Computed values

RbHoS2 (R-3m, No. 166) | r2SCAN+rVV10 and r2SCAN | strongest IR peak position: 180 cm⁻¹ | integrated intensity of the strongest infrared absorption band: 1078 km/mol | combined IR intensity of all vibrational modes: 1353 km/mol | highest polar longitudinal optical phonon frequency: 298 cm⁻¹
Zn2NiTeO6 (C2/c, No. 15) | r2SCAN+U and HSE06 | strongest IR peak position: 425 cm⁻¹ | integrated intensity of the strongest infrared absorption band: 983 km/mol | combined IR intensity of all vibrational modes: 5901 km/mol | highest polar longitudinal optical phonon frequency: 764 cm⁻¹
BaBi2O6 (P-31m, No. 162) | r2SCAN meta-GGA | strongest IR peak position: 434 cm⁻¹ | integrated intensity of the strongest infrared absorption band: 2965 km/mol | combined IR intensity of all vibrational modes: 5366 km/mol | highest polar longitudinal optical phonon frequency: 572 cm⁻¹
triclinic ZnMoO4 | r2SCAN meta-GGA | strongest IR peak position: 739 cm⁻¹ | integrated intensity of the strongest infrared absorption band: 775 km/mol | combined IR intensity of all vibrational modes: 4096 km/mol | highest polar longitudinal optical phonon frequency: 1004 cm⁻¹
Mn2GaCr3S8 (R-3m, No. 166) | r2SCAN and PBEsol+U | strongest IR peak position: 313 cm⁻¹ | integrated intensity of the strongest infrared absorption band: 1173 km/mol | combined IR intensity of all vibrational modes: 4169 km/mol | highest polar longitudinal optical phonon frequency: 381 cm⁻¹
Mg2VF6 (P42/mnm, No. 136) | r2SCAN+U and HSE06 | strongest IR peak position: 456 cm⁻¹ | integrated intensity of the strongest infrared absorption band: 1019 km/mol | combined IR intensity of all vibrational modes: 2316 km/mol | highest polar longitudinal optical phonon frequency: 602 cm⁻¹
CaBiO(PO4) (P-1, No. 2) | r2SCAN meta-GGA | strongest IR peak position: 1031 cm⁻¹ | integrated intensity of the strongest infrared absorption band: 1155 km/mol | combined IR intensity of all vibrational modes: 6568 km/mol | highest polar longitudinal optical phonon frequency: 1116 cm⁻¹
K2NiF4-type K2MnF4 | r2SCAN+U and HSE06 | strongest IR peak position: 436 cm⁻¹ | integrated intensity of the strongest infrared absorption band: 387 km/mol | combined IR intensity of all vibrational modes: 1344 km/mol | highest polar longitudinal optical phonon frequency: 496 cm⁻¹
Gd3SbO3 (C2/m, No. 12) | r2SCAN and PBEsol | strongest IR peak position: 336 cm⁻¹ | integrated intensity of the strongest infrared absorption band: 1946 km/mol | combined IR intensity of all vibrational modes: 7442 km/mol | highest polar longitudinal optical phonon frequency: 542 cm⁻¹
tavorite-type V(PO4)F | r2SCAN+U and HSE06 | strongest IR peak position: 905 cm⁻¹ | integrated intensity of the strongest infrared absorption band: 3106 km/mol | combined IR intensity of all vibrational modes: 11747 km/mol | highest polar longitudinal optical phonon frequency: 1200 cm⁻¹
CoPO4 (Pnma) | r2SCAN+U and HSE06 | strongest IR peak position: 977 cm⁻¹ | integrated intensity of the strongest infrared absorption band: 1967 km/mol | combined IR intensity of all vibrational modes: 8016 km/mol | highest polar longitudinal optical phonon frequency: 1225 cm⁻¹
AgMgGaTe3 (Cm) | r2SCAN+rVV10 and r2SCAN | strongest IR peak position: 269 cm⁻¹ | integrated intensity of the strongest infrared absorption band: 221 km/mol | combined IR intensity of all vibrational modes: 1051 km/mol | highest polar longitudinal optical phonon frequency: 284 cm⁻¹
tetragonal Ba2YCu3O6 | PBEsol+U | strongest IR peak position: 592 cm⁻¹ | integrated intensity of the strongest infrared absorption band: 1988 km/mol | combined IR intensity of all vibrational modes: 7245 km/mol | highest polar longitudinal optical phonon frequency: 648 cm⁻¹
Sm3Sb5O12 (I-43m, No. 217) | r2SCAN meta-GGA | strongest IR peak position: 435 cm⁻¹ | integrated intensity of the strongest infrared absorption band: 6464 km/mol | combined IR intensity of all vibrational modes: 18056 km/mol | highest polar longitudinal optical phonon frequency: 696 cm⁻¹
Cs2Se3 (Cmc21, No. 36) | r2SCAN+rVV10 and r2SCAN | strongest IR peak position: 240 cm⁻¹ | integrated intensity of the strongest infrared absorption band: 131 km/mol | combined IR intensity of all vibrational modes: 306 km/mol | highest polar longitudinal optical phonon frequency: 253 cm⁻¹
Ba2BiNbO6 (C2/m, No. 12) | r2SCAN meta-GGA | strongest IR peak position: 41 cm⁻¹ | integrated intensity of the strongest infrared absorption band: 3450 km/mol | combined IR intensity of all vibrational modes: 18451 km/mol | highest polar longitudinal optical phonon frequency: 648 cm⁻¹
Na5Pr4Ge4O16F (I-4) | r2SCAN meta-GGA | strongest IR peak position: 746 cm⁻¹ | integrated intensity of the strongest infrared absorption band: 2927 km/mol | combined IR intensity of all vibrational modes: 16378 km/mol | highest polar longitudinal optical phonon frequency: 835 cm⁻¹
BaSnO2 (P21/c, No. 14) | r2SCAN meta-GGA | strongest IR peak position: 495 cm⁻¹ | integrated intensity of the strongest infrared absorption band: 653 km/mol | combined IR intensity of all vibrational modes: 3000 km/mol | highest polar longitudinal optical phonon frequency: 619 cm⁻¹
BiMgO2F (P4mm, No. 99) | r2SCAN meta-GGA | strongest IR peak position: 403 cm⁻¹ | integrated intensity of the strongest infrared absorption band: 1918 km/mol | combined IR intensity of all vibrational modes: 3143 km/mol | highest polar longitudinal optical phonon frequency: 617 cm⁻¹
MgCr2S4 (Fd-3m) | r2SCAN and PBEsol+U | strongest IR peak position: 309 cm⁻¹ | integrated intensity of the strongest infrared absorption band: 1333 km/mol | combined IR intensity of all vibrational modes: 2445 km/mol | highest polar longitudinal optical phonon frequency: 407 cm⁻¹
P4ON6 (Pnnm) | r2SCAN meta-GGA | strongest IR peak position: 1351 cm⁻¹ | integrated intensity of the strongest infrared absorption band: 3361 km/mol | combined IR intensity of all vibrational modes: 17723 km/mol | highest polar longitudinal optical phonon frequency: 1498 cm⁻¹
Sr3(BO3)2 (Pnnm, No. 58) | r2SCAN meta-GGA | strongest IR peak position: 1233 cm⁻¹ | integrated intensity of the strongest infrared absorption band: 2416 km/mol | combined IR intensity of all vibrational modes: 7356 km/mol | highest polar longitudinal optical phonon frequency: 1342 cm⁻¹
Ge2SiO6 (C2/c) | r2SCAN meta-GGA | strongest IR peak position: 955 cm⁻¹ | integrated intensity of the strongest infrared absorption band: 1682 km/mol | combined IR intensity of all vibrational modes: 5894 km/mol | highest polar longitudinal optical phonon frequency: 1094 cm⁻¹
r-BN | r2SCAN+rVV10 and r2SCAN | strongest IR peak position: 1372 cm⁻¹ | integrated intensity of the strongest infrared absorption band: 2349 km/mol | combined IR intensity of all vibrational modes: 2444 km/mol | highest polar longitudinal optical phonon frequency: 1622 cm⁻¹ [measured: BN (cubic, zinc blende, F-43m): zone-centre LO phonon = 1305 cm⁻¹ (298 K, Raman scattering)]